1. 4H-SiC [P63mc], B on Si's site next to Mg on Si's site, 4H polytype, charge -2, C1 symmetry, local vibrational mode: the 2nd highest of 3, in a phonon gap: HSE06 at r²SCAN's lattice (remark: its lab check passed, but had no case like this) harmonic wavenumber ν̃ 690 cm^-1
2. Rh [Fm-3m], freestanding 1.14-nm-thick (100)-oriented thin film, 6 atomic layers, with 6.9 Cl atoms/nm² adsorbed in an ordered layer on the top face: PBEsol on rescaled r²SCAN geometries (remark: not checked against measurements) chlorine adsorption energy ΔE_ads per adatom (referenced to ½ Cl2, negative if favorable, without zero-point correction) -2.18 eV